Computed values

## F-covered Si(100)-p(2×1) with all dimers doubly occupied (one F per dimer Si), surface Si atom (bonded to F and 3 Si, and to N of the adsorbate; 1.2 Å below the adsorbate-free surface's top heavy atom) beside intact adsorbed HfCp(NMe2)3, adsorption density 0.85 nm⁻²
HSE06 ΔSCF on r²SCAN+rVV10 geometries results
remark: its lab check passed, but had no case like this; partly dissociated, with a bond stretched by over 18%; at best metastable, as a reacted form is lower
Si 2p3/2 binding energy (referenced to the vacuum level of the adsorbate-free surface, calibrated to one measured line): 106.96 eV
XPS chemical shift of Si 2p3/2 from the substrate component: 1.24 eV

## Cl-terminated Ge(100)-(2×1) (one Cl on each dimer atom) after adsorption of 18.8 O per nm², removal of one surface atom as GeO(g), lateral cell area of 1.28 nm²
RPBE//r²SCAN+rVV10 results
remark: not checked against measurements; a rebuilt layer, which a real surface needn't reach; an upper bound
minimum removal energy over the sites sampled, any ligands coming from the surface: 1.42 eV

## reaction NiCp(NO)* → Ni(cyclo[CCHCHCHCH])(NO)* + H* on Al/Ni-terminated NiAl(110) precovered with 2.1 CH3CH(CH2)CH3 per nm², simulation cell of 0.94 nm² in the surface plane
r²SCAN+rVV10//rev-vdW-DF2 results
remark: the same calculation in rev-vdW-DF2 missed its lab check on clean surfaces' barriers
transition-state energy relative to the adsorbed reactant: 1.76 eV
saddle-point energy with respect to the gaseous reactant: -1.06 eV
ΔE_TS relative to the clean surface (gas-phase reference for both): -0.08 eV

## the reaction Rh(EtCp)(cod)* → Rh(cod)* + (EtCp)* on Rh(111) precovered with 5.7 CO per nm², 1.57 nm² cell, cod: 1,5-cyclooctadiene
optB88-vdW//rev-vdW-DF2 results
remark: the same calculation in rev-vdW-DF2 missed its lab check on clean surfaces' barriers; any barrier to entering the layer is left out; the saddle is mainly another motion than the bond's breaking
saddle-point energy with respect to the gaseous reactant: -2.43 eV

## AlH2(Me-amd) adsorbed on the Cu(111) surface, Me-amd: N,N'-dimethylacetamidinate
rev-vdW-DF2 results
remark: some starts fell apart, so it may be short-lived
shortest interfacial Al–Cu bond, adsorbate Al to surface Cu: 2.44 Å
shortest interfacial N–Cu bond, adsorbate N to surface Cu: 2.03 Å
shortest interfacial H–Cu bond, adsorbate H to surface Cu: 1.65 Å
longest carbon-nitrogen bond length in the adsorbate: 1.48 Å
C–C bond distance in the adsorbate: 1.51 Å
d(Al–N) in the adsorbate: 1.96 Å

## monoclinic HfO2 in P21/c, No. 14, defect pair of an indium atom occupying a hafnium lattice site and a zirconium atom occupying a hafnium lattice site (InHf–ZrHf), charge +1, spin 1, about C1 symmetry, nucleus: O with 1 Zr at 2.15 Å, 1 In at 2.20 Å and 1 Hf at 2.28 Å, with the most spin
r²SCAN on HSE06 geometries results
remark: in a test radical the isotropic part was over 25% off the all-electron value
¹⁷O Fermi contact term: -41.3 MHz
axial component of the ¹⁷O hyperfine tensor, (A∥ − A_iso)/2: -50.8 MHz

## a-Ga2O3, H atom (of a hydroxyl; nearest O at 0.968 and 2.21 Å; its O has Ga at 1.91 Å (which has 5 O), Ga at 1.98 Å (6 O)) at interstitial H (charge -1; as a hydroxyl; nearest metals Ga at 2.4 Å, Ga at 2.6 Å, Ga at 2.8 Å, Ga at 2.8 Å and Ga at 2.9 Å)
HSE06 on r²SCAN geometries results
remark: such values missed their lab check, which had only other elements; a learned potential made the glass; metals trap two of the electrons
²H QCC (C_Q): 0.288 MHz
EFG asymmetry parameter η: 0.04

## N on O's site near the interface of amorphous Al2O3 on amorphous InGaZnO4, 1.8 Å into the amorphous InGaZnO4 from interface 2, at a site bonded to 2 In + 2 Zn
HSE06 results
remark: one site in one model; includes a wider rearrangement of the stack; not converged with the cell's size; this method missed its lab check
disproportionation energy U_eff for 2 D^q → D^(q+1) + D^(q−1), q = +1: 0.05 eV

## AlGaSb2 in P-4m2, No. 115, vanadium atom occupying an aluminum lattice site, ordered phase of the alloy
DD-RSH-CAM results
remark: this method missed its lab check on levels
ZPL (e⁻ capture at q = 0): 0.65 eV
lattice relaxation energy for electron capture by the 0 charge state: 0.16 eV
mean phonon energy E_ph for capture of an electron by the 0 charge state: 19 meV
Huang–Rhys factor (lower bound) for electron capture in the 0 charge state: 8.6
classical barrier for nonradiative electron capture in the 0 charge state: 0.37 eV
photoluminescence peak energy for radiative recombination of a conduction-band electron with the defect in charge state 0: 0.49 eV

## cubic Y2O3 in Ia-3, Al on Y's site next to Zr on Y's site, charge 0, spin 1/2, on the Y site with 6 O at a mean 2.28 Å and the Y site with 6 O at a mean 2.28 Å, about C1 symmetry, nucleus: Y with 6 O at 2.26 to 2.34 Å, 3.85 Å from the atom with the most spin
PBEsol on HSE06 geometries results
Voronoi atomic spin population ρ: 0.086 electrons

## amorphous In-Ga oxide (In:Ga = 2:1), O atom (of a hydroxyl; neighbours In at 2.09 Å (which has 5 O), In at 2.14 Å (6 O), In at 2.55 Å (6 O); H at 0.992 Å; 0.99 Å from the defect) at interstitial H (charge +1; as a hydroxyl; nearest metals In at 2.5 Å, In at 2.5 Å, In at 2.8 Å, In at 3.0 Å and In at 3.1 Å)
r²SCAN with a full core hole results
remark: such values missed their lab check; a learned potential made the glass
O K-edge XANES onset shift (same atom, with defect minus without): 2.08 eV
ΔE_centroid (O K-edge XAS, relative to the same atom without the defect): 0.99 eV

## aqueous cleavage of the Hf-O bond of Hf(OH)3-OZr(OH)3 (a cluster model of doped or mixed HfO2) by H3PO4, 3 additional explicit H₂O, etchant at 1 mol L⁻¹, path starting with binding of the new group at the metal center
LC-ωPBE-D3(BJ)/SMD//B3LYP-D4 results
remark: this method missed its lab check; the metal has fewer neighbors than in many solids, so may react far more easily than its film; the metal may hold too few waters; ωB97M-V's barriers on metals are below measured ones; forms with a further bridge, which can be much lower, were left out
Gibbs free energy of activation ΔG‡ at 25 °C for the greatest climb from the reactants or any previously reached minimum (whether or not on the path): 61.0 kJ/mol
lg(k/s⁻¹) per bond from Eyring theory at 25 °C and c(etchant) = 1 mol/L: 2.1

## GaN, defect pair of a cadmium atom occupying a gallium lattice site and a manganese atom occupying a gallium lattice site (CdGa–MnGa), charge -1, spin 2, about Cs symmetry, nucleus: Ga with 4 N at 1.95 Å, 3.18 Å from the atom with the most spin, mean of 2 alike
DD-PBE0 on HSE06 geometries results
Voronoi atomic spin population ρ: 0.005 electrons

## the reaction AlCl3* → AlCl2* + Cl* on Al-terminated RuAl(100) precovered with 2.5 Me-amd per nm², 1.61 nm² cell, Me-amd: N,N'-dimethylacetamidinate
rev-vdW-DF2 results
remark: this method missed its lab check on clean surfaces' barriers; the barrier may be too high, as the path starts above the reactants' lowest state; the saddle has no imaginary mode on a rigid slab
saddle-point energy with respect to the gaseous reactant: -1.89 eV

## H-abstraction step Mo((CH3)3CN)2(N(CH3)2)2* → Mo(CH3C(CH2)(CH3)N)((CH3)3CN)(N(CH3)2)2* + H* on Mo(321) with a NH precoverage of 9.0 per nm², simulation cell of 1.67 nm² in the surface plane
rev-vdW-DF2 results
remark: the barrier may be far too high, as the path may not begin at the reactant's lowest pose; the search may have missed a lower arrangement of the layer
transition-state C–H bond length for the bond being broken: 1.54 Å
absolute value of the transition-state imaginary frequency, frozen slab: 1114 cm^-1
net Bader charge on the adsorbate in the activated complex: -0.39 e
ΔZPE‡ (forward): -0.27 eV

## a 3-atom Mo cluster on bare monoclinic ZrO2(-111), lowest form found, unreacted with the surface
rev-vdW-DF2 results
remark: the same calculation in r2SCAN+rVV10 missed its lab check; a much lower form may have been missed; rests on an intact structure that is metastable against reacting with the surface; the flat form isn't level
island binding energy per atom with respect to well-separated adatoms (> 0 if bound): 2.08 eV
E_detach (one atom to an isolated adatom): 2.85 eV